Simulation summary

MnRu3 (Pmmn), on the lattice of MnFe3 by PBEsol => calculated band gap 0.00 eV
Mo<sub>2</sub>NiCuAl<sub>4</sub> (Amm2) by HSE06 => calculated band gap 0.00 eV
WPt<sub>7</sub> (Fm-3m) by r2SCAN => density 20.96 g/cm³, mean distance to the nearest neighbour 2.789 Å, lattice constant a 7.889 Å, mean distance from the W site to its 12 nearest neighbours 2.789 Å
Ag2Cu5 (R-3m) by vdW-DF-C09 (remark: doubtful: it includes the strain energy of another functional's geometry) => energy of formation 0.11 eV per atom
COSe (R3m), +4.5% biaxial strain in the (10-10) plane by LDA => mean electron mass 1.25 electron masses
MnPtO<sub>3</sub> (R-3) by MS-PBEl => calculated band gap 1.10 eV
PdTeSe (P-3m1) by vdW-DF-cx (remark: doubtful: it includes the strain energy of another functional's geometry) => energy of formation -0.31 eV per atom
TiMn<sub>2</sub>Cd (P4/mmm) by rSCAN (remark: doubtful) => density of states within about 0.2 eV of the Fermi level 0.671 states/eV per atom, mean Fermi velocity 2.776 10⁵ m/s, spin polarisation near the Fermi level -70.42 %, largest spin moment on one atom 2.936 μB
LaAuSbBi (Pmm2), ε_[001] = -2%, uniaxial by vdW-DF-C09 => density of states within about 0.2 eV of the Fermi level 0.366 states/eV per atom
AgAlSnTe<sub>4</sub> (I-4) by MS2 (remark: doubtful: it includes the strain energy of another functional's geometry) => energy of formation -0.26 eV per atom
Fe3IrSi4 (R3) by rMS-RPBEl => net moment 0.35 μB per atom
wolframite NiWO<sub>4</sub>, under biaxial strain of -2% in the (010) plane by r2SCAN => net moment 0.33 μB per atom
LaBi<sub>2</sub> (Pnma) by PBEsol => density of states within about 0.4 eV of the Fermi level 0.514 states/eV per atom, energy relative to the Cmcm structure 15.09 meV/atom
Hf<sub>5</sub>TaAg<sub>2</sub> (P-4m2), ε_[001] = -1.2%, uniaxial by r2SCAN+SOC => density of states within about 0.2 eV of the Fermi level 0.881 states/eV per atom
Cd<sub>5</sub>MgS<sub>3</sub>Se<sub>3</sub> (P3m1) by PBEsol => volume 26.1 Å³ per atom
SnS<sub>2</sub>, two-dimensional structure, +2.4% in-plane biaxial strain by LDA (remark: without LO-TO splitting) => top optical phonon 344 cm⁻¹